[PET-OMat-S+D3(BJ) (machine-learned potential)] Ti₃GeO₈ in Cm, no. 8, biaxially strained by -3% in the (100) plane: volume = 11.2 Å³ per atom